Calculations on an ordered alloy with Sb on 1 of 8 N sites in AlN [P63mc] (wurtzite structure, neutral Al8N7Sb cell of symmetry P3m1, in shear on (10-10) along [-12-10], other stresses relaxed) with r2SCAN yield a shear-induced dilatation at 19.2% shear strain of -0.8 % and a shear-induced dilatation at 20.1% shear strain of -0.7 %.
Calculations on As on N's site next to interstitial H in wurtzite GaN [P63mc] (charge 0, spin 1/2, about Cs symmetry, nucleus: N with 1 H at 1.06 Å and 3 Ga at 1.90 Å, 2.87 Å from the atom with the most spin) with HSE06 (remark: this charge is never the stable one) yield a PAW-sphere p spin population of the atom of 0.114 electrons.
With r²SCAN+rVV10, we obtain for the band of the O-H stretch of OH bonded to Ru and Si (one mode per cell) at the reacting site before the step O-Ru(C5H5)* + H2O + H2O → O-Ru(OH)* + CpH + H2O (earlier: RuCp2 binds at O-H and loses Cp as CpH) on (101)-oriented alpha-cristobalite SiO2 with 4.9 Q3 Si-OH surface sites per nm² (cell covering 1.6 square nanometres) (remark: such values missed their lab check in r2SCAN+rVV10) a harmonic normal-mode frequency of 3787 cm⁻¹, an anharmonic frequency (Morse estimate) of 3602 cm⁻¹ and an ω_harm (D in place of H) of 2756 cm⁻¹.
Calculations on a Sb substitutional on In in tetragonal ordered In0.5Al0.5P [P-4m2] with r2SCAN yield a Q_Bader(Sb), q = +2 of 0.87 e, a Q_Bader(Sb), q = +1 of 0.79 e, a Q_Bader(Sb), q = 0 of 0.75 e and a Q_Bader(Sb), q = -1 of 0.50 e.
With ωB97X-D3(BJ), we obtain for the ZnH(C2H5) + SiH4 → ZnH2 + SiH3CH2CH3 TS (ligand exchange, gas phase) (on the S = 0 spin surface) a bond-forming Si···C distance of 2.28 Å and a Mayer bond order (MBO) of the Si–C bond being formed of 0.51.
With HSE06, we obtain for F on O's site next to Hf on Ge's site in α-quartz GeO2 [P3121] (charge 0, spin 1/2, about C1 symmetry, nucleus: O with 2 Ge at 1.74 to 1.75 Å, 1.75 Å from the atom with the most spin) (remark: this charge is never the stable one) an isotropic ¹⁷O HFCC of -33.3 MHz, an axial component of the ¹⁷O hyperfine tensor, (A∥ − A_iso)/2 of -14.3 MHz, a quadrupolar coupling constant χ of oxygen-17 of -7.56 MHz, a quadrupole asymmetry parameter of 0.62, a ∫(ρ↑ − ρ↓) dV over the atom's Voronoi cell of 0.080 electrons and a s-projected spin magnetization within the atom's PAW sphere of 0.004 electrons.
With r2SCAN, we obtain for a single interstitial Mn atom in a-Si2N2O (charge state 0, averaged over the lowest-energy site in each cell) (remark: a learned potential made the glass; the guest binds to a flaw of the glass in some cells) a spin moment of the whole cell (N↑ − N↓) of 4.3 Bohr magnetons.
Calculations on the oxidation of SiH(SiH3)(OH)-SiH3 (a cluster analogue of silicon) at its Si-Si linkage by H2O2 plus HCl in aqueous media (stepwise oxidation mechanism, with 3 additional explicit waters, etchant as a preformed complex at 1 M) with LC-ωPBE-D3(BJ)/SMD//B3LYP-D4 (remark: this method missed its lab check) yield an effective activation Gibbs energy at 25 °C (maximum rise above the lowest preceding minimum, reactants included) of 116.6 kJ mol⁻¹ and a log10 of the Eyring rate constant per bond (s⁻¹) at 25 °C and 1 M preassociated etchant of -7.6.
With PBEsol, we obtain for the band of the Si-O stretch of OH bonded to Hf and Si (2 modes per cell) at the reacting site after the step O-H* + HfCl4 → O-HfCl3* + HCl on OH-terminated Si(111) (one OH per surface Si atom) (cell covering 1.2 square nanometres) (remark: not checked against measurements; an idealized termination; the product may have lower forms; rough, from few k-points) a sum of the two in-plane components of the infrared intensity per cell of 170 km/mol.
Calculations on Si–C bond breaking by HF2⁻ ions in aqueous solution for SiF3–CH2OH, a cluster model of an unexposed or plasma-treated low-k dielectric film (associative pathway, 3 additional explicit waters, etchant concentration 1 mol/L) with DLPNO-CCSD(T)/CBS//B3LYP-D4 plus ωB97M-V/SMD solvation (remark: this method missed its lab check) yield an effective activation Gibbs energy at 25 °C (maximum rise above the lowest preceding minimum, reactants included) of 112.7 kJ mol⁻¹ and a log₁₀(k_TST/s⁻¹) per bond (25 °C, [etchant] = 1 M) of -7.0.
Calculations on a Ga atom (bonded to 4 O; 3.99 Å from the defect) at an O vacancy (charge +2; the missing O was bonded to 3 In and 1 Zn; nearest metals Zn at 2.1 Å, In at 2.2 Å, In at 2.4 Å, In at 2.6 Å and In at 3.5 Å) in amorphous In-Ga-Zn oxide (In:Ga:Zn = 2:1:3) with LAK on r²SCAN geometries (remark: such values missed their lab check; a learned potential made the glass; includes a lasting rearrangement of the glass) yield a quadrupole interaction constant C_Q of the ⁷¹Ga nucleus of 27.5 MHz.
With r²SCAN-D4//ωB97X-D3(BJ), we obtain for gaseous YCl3(NCMe) (name: (acetonitrile)trichloroyttrium) (remark: not checked against measurements) an adiabatic electron affinity (rearranged anion) of 1.61 eV and a vertical detachment energy of the isomerized anion of 3.44 eV.
With r²SCAN with semicore states, we obtain for an In atom (bonded to 5 O at 2.08 to 2.17 Å) in amorphous In-Ga-Zn oxide (In:Ga:Zn = 4:1:1) (defect-free, quenched sample 5) (remark: such values missed their lab check, which had only other elements; a learned potential made the glass) a ¹¹⁵In NQCC (C_Q) of 423 MHz.
Calculations on an O atom (neighbours Ga at 1.84 Å (which has 4 O), Ga at 1.88 Å (5 O), In at 2.17 Å (5 O)) in amorphous In-Ga-Zn oxide (In:Ga:Zn = 1:3:2) (defect-free, quenched sample 7, 1 eV broadening, energy scale calibrated to ZnO's measured peak) with r²SCAN with half a core hole (remark: such values missed their lab check; a learned potential made the glass) yield an O K-edge absorption threshold (taken at a cross-section of 0.25 Mb) of 532.40 eV, an O K-edge absorption centroid position in the 528–548 eV window of 539.08 eV, a photon energy of the 1st of 4 absorption maxima at the oxygen K edge of 535.3 eV, an energy of the 2nd of 4 peaks in the O K-edge XANES of 538.5 eV, an O K-edge absorption peak energy (3rd of 4 peaks) of 540.6 eV and an E_peak (O K-edge XAS, peak 4 of 4) of 546.7 eV.
Calculations on diffusion of boron along a Σ7 (321)[-111] symmetrical tilt grain boundary in face-centered cubic rhodium with RPBE (remark: the same calculation in r2SCAN missed its lab check) yield a relative energy of substitutional B, referenced to the most stable B state there of 0.88 eV and a relative stability of the B interstitial (energy above the lowest-energy B state there) of 0.00 eV.
Calculations on HCOOH* → CHOH* + O* on Cp-precovered Ru(0001) (1.9 Cp/nm²) (1.59 nm² of surface per periodic cell) with r²SCAN+rVV10//rev-vdW-DF2 (remark: the same calculation in rev-vdW-DF2 missed its lab check on clean surfaces' barriers; the clean surface's cell may differ in width) yield a ΔETS relative to the clean surface (gas-phase reference for both) of 0.24 eV.
Calculations on a Ga atom (neighbours O at 1.84, 1.85 and 1.86 Å; H at 1.62 Å; nearest metal Zn at 3.01 Å; 1.62 Å from the defect) at an O vacancy holding one H (charge +1; as H on metal; the missing O was bonded to 2 Ga and 1 Zn; nearest metals Ga at 1.7 Å, Zn at 2.0 Å, Ga at 2.9 Å, Zn at 3.1 Å and Ga at 3.4 Å) in Ga-Zn-O in the amorphous phase (Ga:Zn at. ratio 1:5) with r²SCAN ΔSCF (remark: not checked against measurements; a learned potential made the glass; without the cell's charged background, about 0.2 eV higher per unit of positive charge) yield a Ga 2p core-level binding energy shift relative to the Ga average in the defect-free film of 0.46 eV.
Calculations on the initial complex formed between NiCl2 and SiH2Cl2 in the gas phase before the oxidative-addition step that yields NiH(SiHCl2)Cl2 (in the S = 1 spin state) with ωB97X-D3(BJ) yield a S − S(separated reactants) at 298 K and 1 bar of -133.6 J/(mol K), a d(Ni–Cl) of the additional bond between the reactants of 2.39 Å, a Ni–Cl Mayer BO (additional inter-reactant bond) of 0.41, a Hirshfeld fragment charge (first reactant) of -0.16 e and an integrated spin density on the atoms of reactant 1 of 1.94.
With r2SCAN, we obtain for Hf-for-Ru substitution in amorphous Ru70Ta30 (averaged over sites) (remark: not checked against measurements; a learned potential made the glass; some hops differ from the host atom's; only 2 sites gave a value; sites were chosen for an easy hop of the host's atom) a vacancy binding energy, Eb, with a neighbouring Ru vacancy (positive if attractive) of 0.85 eV.
With DD-RSH-CAM, we obtain for a Cu substitutional on Zr in orthorhombic zirconium dioxide [Pca21] (remark: this charge state isn't settled) a shortest Cu–O bond length, q = +4 of 1.78 Å, an off-centre displacement of the Cu atom at charge +4 of 1.10 Å, a shortest Cu–O bond length, q = +3 of 1.85 Å and an off-centre displacement of the Cu atom at charge +3 of 0.96 Å.
Calculations on the reaction Si-OH + H2S → Si-SH + H2O of one molecule with one Si-OH bond in SiO2 (amorphous, Si:OH = 6:1, model formula Si36O75H6) (one 1.61 Å bond chosen for a low-energy saddle point, first coordination shell 4 O around the attacked Si and 1 H + 1 Si around the leaving O, whose bond angle is 125°) with r²SCAN+rVV10 (remark: barely checked against measurements; the glass is a bond-switching model; probably about 0.2 eV too low, to judge by coupled cluster on molecules; the highest of 2 saddles) yield a ΔE‡ (relative to the separated gas molecule and glass) of 1.23 eV and a transition-state energy above the molecule's lowest state beside the bond of 1.66 eV.
Calculations on B3-type Al0.67Sc0.33N with cation-site occupancies of 4.17% Ca and 4.17% Hf (stress-free, Al28Sc16Hf2Ca2N48 SQS supercell, one configuration) with r2SCAN (remark: not checked against measurements) yield an E − Ewz of 123.2 meV per formula unit.
With harmonic transition-state theory on r²SCAN+rVV10//rev-vdW-DF2, we obtain for the reaction Al(CH3)3* → Al(CH3)2* + CH3* on Al-terminated RuAl(100) precovered with 1.9 tmm per nm² (1.07 nm² cell, tmm: trimethylenemethane) (remark: the same calculation in rev-vdW-DF2 missed its lab check on clean surfaces' barriers) a log10 of the reverse reaction rate per site in s⁻¹ at unit coverages and 300 °C of 5.6.
Calculations on a Be substitutional on Nb in trigonal diniobium nitride [P-31m] with optB86b-vdW on r²SCAN geometries (remark: not checked against measurements) yield a dissolution energy of Be with elemental bulk Be and Nb as reference states of 2.38 eV.